Calculated properties

[ωB97M-V/SMD//B3LYP-D4 with no outer waters] monoanion [Y(C2H5O7P2)(OH)(H2O)6]⁻ in water solution, dodecahedral, singlet, ligand bound by 1 phosphoryl O, protonated at alcohol O and phosphoryl O; ligand, in any protonation state: 1-hydroxyethane-1,1-diphosphonate: Wiberg bond order from Y to the ligand's phosphoryl O = 0.47, Wiberg bond order from Y to hydroxide = 0.62, lowest Wiberg bond order from Y to water = 0.23, highest Wiberg bond order from Y to water = 0.31